First-principles data

At the transition-state theory on rev-vdW-DF2//r²SCAN+rVV10 level, the reaction O-H* + SiMe3(NMe2) → O-SiMe3* + HNMe2 (SiMe3(NMe2) = (dimethylamino)trimethylsilane) on disordered RuO2 on Ru(0001) with an OH density of 3.8 nm⁻² (ruthenium native-oxide model) (1.57 nm² cell, gas at 10 Pa) (remark: this method missed its lab check on sticking probabilities; a structure isn't fully relaxed; includes a change of the surface's moments; includes a rearrangement of the surface; its electronic state is in doubt; one patch of a glass that a learned potential made; other bonds change too; with estimated vibrations) shows a Arrhenius activation energy of the reaction from the adsorbed state (250 °C) of 0.90 eV and a log10 of the rate constant of the reaction from the adsorbed state in s⁻¹ (250 °C) of 6.2.
According to harmonic transition-state theory on optB88-vdW//rev-vdW-DF2, the reaction Al(MeCp)Cl* → AlCl* + (MeCp)* on Al/Sc-terminated Al3Sc(111) (remark: the same calculation in rev-vdW-DF2 missed its lab check on barriers; the saddle is mainly another motion than the bond's breaking) has a log10 of the forward rate constant in s⁻¹ (200 °C) of 9.1, a log10 of the forward rate constant in s⁻¹ (300 °C) of 9.6, a log10 of the forward rate constant in s⁻¹ (400 °C) of 10.0 and a log10 of the backward rate constant in s⁻¹ (300 °C, per site at unit coverages) of 5.9.
According to r²SCAN, an Al vacancy defect in Al3Nb (I4/mmm, No. 139) (D022 structure) (remark: not checked against measurements) has a migration volume (along c) of 3.1 Å³, a Vineyard attempt frequency (along c) of 7.9 THz and a magnitude of the saddle's imaginary frequency (along c) of 4.6 THz.
At the HSE06 on r²SCAN geometries level, an O atom (bonded to 3 In and 1 Zn; 3.27 Å from the defect) at an O vacancy holding one H (charge +1; as H on metal; the missing O was bonded to 3 In; nearest metals In at 2.1 Å, In at 2.3 Å, In at 2.4 Å, In at 2.9 Å and Zn at 3.2 Å) in amorphous multicomponent oxide with In, Ga and Zn cations in a mole ratio of 10:1:1 (remark: such values missed their lab check; a learned potential made the glass) shows a quadrupole coupling C_Q of ¹⁷O of -3.03 MHz.
At the rev-vdW-DF2 level, Cl ingress at the Al-terminated (100) face of RuAl (1.4 Cl atoms/nm², from its most stable site on the surface to that up to 2.15 Å deep) (remark: not checked against measurements; a lower route may have been missed; the saddle leads to a state with a displaced host atom) shows an overall barrier (without zero-point energy) of 7.59 eV, a zero-point correction to the barrier of 0.02 eV and a rate prefactor (300 °C) of 3.5e+11 s⁻¹.
At the PBE0-D3(BJ)//ωB97X-D3(BJ) level, gaseous InMe(SiH3) (name: methyl(silyl)indium) (remark: not checked against measurements) shows a vertical ionization energy of 6.82 eV, an adiabatic ionization energy of 5.91 eV, a vertical electron affinity of 0.96 eV, an adiabatic electron affinity of 1.56 eV and an anion vertical detachment energy of 1.89 eV.
According to LDA, a MoSSe-on-MoSe2 heterobilayer in AbA BaB registry (Se-Mo-S with Se at the interface) (sites lettered from the bottom, anions in capitals, strained to a common lattice) (remark: not checked against measurements) has an interlayer spacing between the facing atomic planes of 3.059 Å, an electrostatic potential step (vacuum above minus below) of -714.3 mV, an interlayer shear mode of rigid layers of 22.1 cm-1 and an interlayer breathing mode of rigid layers of 33.8 cm-1.
According to r²SCAN on r²SCAN+rVV10 geometries, the reaction Si-N + NH3 → Si-NH2 + H-N of one molecule with one Si-N bond in a-SiCN:H with 21 at.% H (modeled as Si46N32C26H28) (mean over 3 typical bonds) (remark: barely checked against measurements; the glass is a bond-switching model; this glass's gap and easiest reactions may be those of defects; probably about 0.2 eV too low, to judge by coupled cluster on molecules; many such bonds gave no path; at some sites the attacked bond doesn't fully break; at some sites the search may have missed a lower form; at some sites a higher saddle may lie on the way) has a transition-state energy (relative to the free gas and the empty glass) of 2.86 eV.
At the harmonic transition-state theory on optB88-vdW//rev-vdW-DF2 level, the elementary step C2H2* + * → CHC* + H* on Mo3Si(110) with Si termination (remark: the same calculation in rev-vdW-DF2 missed its lab check on barriers) shows a log10 of the forward rate constant in s⁻¹ (200 °C) of 5.1, a log10 of the forward rate constant in s⁻¹ (300 °C) of 6.5, a log10 of the forward rate constant in s⁻¹ (400 °C) of 7.5, a log10 of the backward rate constant in s⁻¹ (300 °C, per site at unit coverages) of 11.2 and a log10 of the reaction probability per collision from the gas (300 °C) of 0.0.
At the B2GP-PLYP-D3(BJ)//ωB97X-D3(BJ) level, the gas-phase dissociative electron attachment e⁻ + As(SH)3 → As(SH)2 + SH⁻ (remark: not checked against measurements) shows a thermochemical threshold energy at 0 K of 0.24 eV.
At the transition-state theory on HSE06-D3(BJ)//r²SCAN+rVV10 level, MoCl5 adsorbed on a full inhibitor layer of acetic acid (bound by AcOH + OH* → C2H3O2* + H2O; 4.1 per nm²), less one molecule per cell, on a-TiO2 with an OH site density of 4.1 sites/nm² (1.46 nm² cell, gas at 10 Pa) (remark: not checked against measurements; one patch of a glass that a learned potential made; with estimated vibrations) shows a log10 of the equilibrium fractional coverage by the intact molecule, ignoring reactions (400 °C) of -4.8.
According to ωB97M-V/SMD//B3LYP-D4, Zr–O bond cleavage in Zr(OH)3-OZr(OH)3 (a cluster model of ZrO2) by HCl in aqueous solution (3 further explicit waters, etchant at 1 mol/L, its parts already together, a path on which the metal first binds the new group) (remark: this method missed its lab check; includes the metal's uptake of water; the metal may hold too few waters; forms with a further bridge, which can be much lower, were left out) has a Gibbs energy of the reactant complex relative to the separated reactants (25 °C) of -104.7 kJ/mol, a Gibbs energy of the first transition state relative to the separated reactants (Zr-Cl forms, 25 °C) of -94.1 kJ/mol, a Gibbs energy of the intermediate relative to the separated reactants (with the bond whole and a new group other than water on the metal, 25 °C) of -124.1 kJ/mol, a Gibbs energy of the second transition state relative to the separated reactants (Zr-O breaks, 25 °C) of -73.7 kJ/mol and a Gibbs energy of the product complex relative to the separated reactants (25 °C) of -87.9 kJ/mol.
According to PBEsol ΔSCF on r²SCAN+rVV10 geometries, a Cl atom (no bond to the surface; accepting 3 H bonds from O) of reacted SiMe3Cl (split into C3H9Si (on O) and Cl (with no bond to the surface)) on Al2O3 (amorphous, 7.2 surface OH per nm²) (coverage 0.90 per nm²) (remark: not checked against measurements; one small patch, and a learned potential made the glass; the surface is metastable, as it has a lower form; other products may be lower) has a core-level Cl 2p3/2 binding-energy shift (relative to Cl bonded to Si in gaseous SiMe3Cl) of -2.10 eV.
According to r²SCAN-D4//ωB97X-D3(BJ), the gas-phase dissociative electron attachment e⁻ + SeCl(OiPr) → SeCl + OiPr⁻ (remark: not checked against measurements) has a thermochemical threshold energy at 0 K of 0.61 eV.
At the transition-state theory on r²SCAN+rVV10 level, the reaction Ru(tmm)(CO)3 → Ru(tmm)(CO)2* + CO (Ru(tmm)(CO)3 = tricarbonyl(trimethylenemethane)ruthenium) on Si(100)-(2×1), with one H on each dimer atom (1.18 nm² cell, gas at 10 Pa) (remark: not checked against measurements; with estimated vibrations) shows a Arrhenius activation energy of desorption of the gaseous product (250 °C) of 0.12 eV, a log10 of the prefactor of desorption of the gaseous product in s⁻¹ (250 °C) of 12.7 and a log10 of the rate constant of desorption of the gaseous product in s⁻¹ (250 °C) of 11.5.
At the LDA level, B-doped zinc-blende GaN (20.8% of cations replaced) (stress-free, one quasi-random Ga38B10N48 cell) (remark: not checked against measurements) shows a lattice constant a of 4.280 Å.